Simulation summary

When Ca<sub>2</sub>MgO<sub>3</sub> in P-3m1 is calculated with r²SCAN, the mean on-site force constant Φ<sub>ii</sub> of Ca is 177 N/m, the mean on-site force constant Φ<sub>ii</sub> of Mg is 120 N/m and the mean on-site force constant Φ<sub>ii</sub> of O is 140 N/m.
When ScP5 in P21/m is calculated with r²SCAN, the mean on-site force constant Φ<sub>ii</sub> of Sc is 112 N/m and the mean on-site force constant Φ<sub>ii</sub> of P is 204 N/m.